DFT-r2SCAN predicts that the (111) surface of Cs2NaP3O6S3 [P213] has a surface energy of 0.17 J/m².